DFT results

crystal & case & method & remark & result \\
\hline
Si segregated to the coincidence interface between Ir(111) and N-terminated wurtzite AlN(000$\bar{1}$) & A = 0.77 nm² per solute, coincidence lattice of 4:3 surface meshes, azimuthal rotation 30°, AlN strained by 1% and 1% & DFT-PBEsol & the same calculation in r2SCAN missed its lab check; an idealized interface, with no sites tried inside the AlN; the fracture surfaces are metastable; includes a transfer of charge that parted faces wouldn't have & effect of solute on work of separation, per solute atom, Rice-Wang (positive = cohesion-enhancing, negative = embrittling), AlN-side fracture surface carrying the solute -2.49 eV \\
W segregant at the Ti-terminated Cu(111)/TiN(111) coincidence interface & A = 0.66 nm² per solute, coincidence lattice of 4:3 surface meshes, azimuthal rotation 30°, TiN strained by -2.4% and -2.4% & DFT-PBEsol & the same calculation in r2SCAN missed its lab check; an idealized interface, with no sites tried inside the TiN; the conductor would break within itself first & effect of solute on work of separation, per solute atom, Rice-Wang (positive = cohesion-enhancing, negative = embrittling), TiN-side fracture surface carrying the solute 1.80 eV \\
Cu on the Mo site at the (103)[010] symmetric tilt grain boundary in C11b MoSi$_2$ & 1 solute atom per 0.99 nm² & DFT-r2SCAN & not checked against measurements & Rice-Wang strengthening energy per solute atom (positive = strengthening, negative = embrittling), solute in its most stable site on either fracture surface -2.33 eV; Δ(2γ_int), solute at its most stable site on either fracture surface -0.38 J/m²; segregation energy at the free surface for the solute in its preferred site on either fracture surface, zero at a substitutional site in bulk MoSi$_2$ (negative = segregates) -3.00 eV \\
Rh at the coincidence interface of Mo(001) with TiN(001) & one solute atom per 0.79 nm², matched at 8:9 surface cells, rotated by 45°, TiN strained by -0.7% and -0.7% & DFT-r2SCAN & this method missed its lab check; an idealized interface, with no sites tried inside the TiN & effect of solute on work of separation, per solute atom, Rice-Wang (positive = cohesion-enhancing, negative = embrittling), TiN-side fracture surface carrying the solute 3.99 eV; ΔW$_{sep}$ (solute on the TiN fracture surface) 0.81 J/m² \\
Al substituting for Ti at the coincidence interface of C54 TiSi2(001) with bcc Ta(110) & one solute atom per 1.18 nm², matched at 6:15 surface cells, rotated by 10.7°, Ta strained by 1.6% and 0.2%, with a the shortest axis and c the longest & DFT-PBEsol & the same calculation in r2SCAN missed its lab check; an idealized interface, with no sites tried inside the Ta; the conductor would break within itself first & effect of solute on work of separation, per solute atom, Rice-Wang (positive = cohesion-enhancing, negative = embrittling), TiSi$_2$-side fracture surface carrying the solute -0.21 eV \\
Mo(110)/BCC Ta(110) coincidence interface doped with In & one impurity atom per 0.63 nm², near-coincidence match of 9:8 surface cells, in-plane rotation 19.5°, misfit accommodated by straining the tantalum 1.1% and 1.1% & RPBE & the same calculation in r2SCAN missed its lab check; an idealized interface, with no sites tried inside the Ta; an atom of the conductor has entered the other material & effect of solute on work of separation, per solute atom, Rice-Wang (positive = cohesion-enhancing, negative = embrittling), Mo-side fracture surface carrying the solute -2.78 eV \\
Mn at the (20-21)[1-210] symmetric tilt grain boundary in hcp Ru & one solute atom per 0.72 nm² & DFT-r2SCAN & only its sign was checked against measurements; the host has moments that may be an artifact & Rice-Wang strengthening energy per solute atom (positive = strengthening, negative = embrittling), solute in its most stable site on either fracture surface -0.49 eV; Δ(2γ_int), solute at its most stable site on either fracture surface -0.11 J/m² \\
Mg substituting on the Si site at the (211) twin interface in C11b-type WSi$_2$ & 1 solute atom per 0.85 nm² & RPBE & not checked against measurements & Rice-Wang change in work of separation per solute atom, solute left in its as-cleaved position (negative if embrittling) 0.68 eV \\
Ir Σ5 (001) twist GB (fcc) with N & 1 solute atom per 0.74 nm² & DFT-r2SCAN & only its sign was checked against measurements & Rice-Wang change in work of separation per solute atom, solute left in its as-cleaved position (negative if embrittling) -1.38 eV; Δ(2γ_int), solute left at its as-cleaved site -0.30 J/m² \\
Cu substituting for Mo at the coincidence interface of tetragonal MoSi2(110) with Ta-terminated WC-type TaN(0001) & one solute atom per 0.71 nm², matched at 4:9 surface cells, rotated by 0.1°, TaN strained by 2.8% and 2.5% & DFT-r2SCAN & this method missed its lab check; an idealized interface, with no sites tried inside the TaN; the host has moments that may be an artifact; the conductor would break within itself first & effect of solute on work of separation, per solute atom, Rice-Wang (positive = cohesion-enhancing, negative = embrittling), TaN-side fracture surface carrying the solute 0.44 eV; ΔW$_{sep}$ (solute on the TaN fracture surface) 0.10 J/m² \\
Al Σ5 (001) twist GB (fcc) with Cu & 1 solute atom per 0.80 nm² & DFT-r2SCAN & only its sign was checked against measurements & Rice-Wang change in work of separation per solute atom, solute left in its as-cleaved position (negative if embrittling) 0.34 eV; Δ(2γ_int), solute left at its as-cleaved site 0.07 J/m² \\
Cu at the Ir(111)/Ti(0001) coincidence interface & one impurity atom per 1.02 nm², near-coincidence match of 16:13 surface cells, in-plane rotation 13.9°, misfit accommodated by straining the titanium 2.7% and 2.7% & DFT-r2SCAN & this method missed its lab check; an idealized interface, with no sites tried inside the Ti; the interface's composition is only metastable; a lower structure may exist; the conductor would break within itself first & effect of solute on work of separation, per solute atom, Rice-Wang (positive = cohesion-enhancing, negative = embrittling), Ti-side fracture surface carrying the solute 0.31 eV; Δ(2γ_int), solute on the Ti fracture surface 0.05 J/m² \\
S at the Mo(110)/Ti(0001) coincidence interface & one impurity atom per 1.05 nm², near-coincidence match of 15:14 surface cells, in-plane rotation 0.4°, misfit accommodated by straining the titanium 1.4% and -0.6% & DFT-PBEsol & the same calculation in r2SCAN missed its lab check; an idealized interface, with no sites tried inside the Ti; the partner has distorted; a lower, rearranged form isn't counted & effect of solute on work of separation, per solute atom, Rice-Wang (positive = cohesion-enhancing, negative = embrittling), Ti-side fracture surface carrying the solute -0.83 eV \\
C54 TiSi$_2$(001)/3C-SiC(111) (Si-terminated) coincidence interface with Mg at a substitutional Ti site & area per solute 0.59 nm², commensurate at 3:7 surface cells, twist angle of 10.7°, in-plane strains of 1.6% and 1% in SiC, lattice axes labelled a < b < c & RPBE & the same calculation in r2SCAN missed its lab check; an idealized interface, with no sites tried inside the SiC; includes a transfer of charge that parted faces wouldn't have & effect of solute on work of separation, per solute atom, Rice-Wang (positive = cohesion-enhancing, negative = embrittling), SiC-side fracture surface carrying the solute -1.14 eV \\
W segregated to the coincidence interface between Rh(111) and N-terminated wurtzite AlN(000$\bar{1}$) & A = 0.75 nm² per solute, coincidence lattice of 4:3 surface meshes, azimuthal rotation 30°, AlN strained by -0.1% and -0.1% & RPBE & the same calculation in r2SCAN missed its lab check; an idealized interface, with no sites tried inside the AlN & effect of solute on work of separation, per solute atom, Rice-Wang (positive = cohesion-enhancing, negative = embrittling), Rh-side fracture surface carrying the solute -0.09 eV \\
W incorporated on an interfacial Sc lattice site in a commensurate Al$_3$Sc(111)/Ru(0001) heterostructure & one impurity atom per 0.87 nm², near-coincidence match of 3:13 surface cells, in-plane rotation 16.1°, misfit accommodated by straining the ruthenium 2.7% and 2.7% & RPBE & the same calculation in r2SCAN missed its lab check; an idealized interface, with no sites tried inside the Ru; the conductor would break within itself first & effect of solute on work of separation, per solute atom, Rice-Wang (positive = cohesion-enhancing, negative = embrittling), Al$_3$Sc-side fracture surface carrying the solute 0.22 eV \\
Zr at the Σ5 (310)[001] symmetric tilt grain boundary in fcc Rh & one solute atom per 0.91 nm² & RPBE & only its sign in r2SCAN was checked against measurements & Rice-Wang strengthening energy per solute atom (positive = strengthening, negative = embrittling), solute in its most stable site on either fracture surface 0.48 eV \\
Ag at the Mo/SiO$_2$ coincidence phase boundary, (110) plane of Mo against the O-terminated (0001) plane of α-quartz SiO$_2$ & A = 1.19 nm² per solute, coincidence lattice of 17:6 surface meshes, azimuthal rotation 4.7°, SiO$_2$ strained by -0.9% and -4.3% & DFT-r2SCAN & this method missed its lab check; an idealized interface, with no sites tried inside the SiO2; the partner has distorted; the conductor would break within itself first; the fracture surfaces are metastable; the bare oxygen-rich face may have a lower form & effect of solute on work of separation, per solute atom, Rice-Wang (positive = cohesion-enhancing, negative = embrittling), Mo-side fracture surface carrying the solute -1.39 eV; Δ(2γ_int), solute on the Mo fracture surface -0.19 J/m² \\
bcc Mo Σ11 (332)[1$\bar{1}$0] symmetric tilt grain boundary containing Ar & 1 solute atom per 0.93 nm² & DFT-r2SCAN & only its sign was checked against measurements & Rice-Wang strengthening energy per solute atom (positive = strengthening, negative = embrittling), solute in its most stable site on either fracture surface -6.49 eV; Δ(2γ_int), solute at its most stable site on either fracture surface -1.12 J/m² \\
(110) twin boundary of MnP-structure NiSi doped with H on an interstitial site & 1 solute atom per 0.68 nm² & RPBE & not checked against measurements; the fracture surfaces are metastable & Rice-Wang strengthening energy per solute atom (positive = strengthening, negative = embrittling), solute in its most stable site on either fracture surface -1.41 eV \\
fcc Au Σ11 (113)[1$\bar{1}$0] symmetric tilt grain boundary containing S solute & 1 solute atom per 0.71 nm² & DFT-PBEsol & only its sign in r2SCAN was checked against measurements & Rice-Wang strengthening energy per solute atom (positive = strengthening, negative = embrittling), solute in its most stable site on either fracture surface -1.69 eV \\
fcc Ag Σ11 (113)[1$\bar{1}$0] symmetric tilt grain boundary containing B solute & 1 solute atom per 0.70 nm² & DFT-r2SCAN & only its sign was checked against measurements & Rice-Wang strengthening energy per solute atom (positive = strengthening, negative = embrittling), solute in its most stable site on either fracture surface 0.29 eV; Δ(2γ_int), solute at its most stable site on either fracture surface 0.07 J/m² \\
W at the Cu(111)/Ru(0001) coincidence interface & one impurity atom per 0.72 nm², near-coincidence match of 13:12 surface cells, in-plane rotation 16.1°, misfit accommodated by straining the ruthenium -2.7% and -2.7% & RPBE & the same calculation in r2SCAN missed its lab check; an idealized interface, with no sites tried inside the Ru; the conductor would break within itself first & effect of solute on work of separation, per solute atom, Rice-Wang (positive = cohesion-enhancing, negative = embrittling), Ru-side fracture surface carrying the solute 0.94 eV \\
NiAl (CsCl prototype), Σ3 (111)[1$\bar{1}$0] symmetric tilt grain boundary, Ta on Al site & 1 solute atom per 0.57 nm² & DFT-PBEsol & not checked against measurements; the fracture surfaces are metastable & Rice-Wang change in work of separation per solute atom, solute left in its as-cleaved position (negative if embrittling) 1.30 eV \\